According to N12, NH4At [Imm2] (under biaxial strain of -1% in the (001) plane) has a mean atomic volume of 18.0 A^3/atom.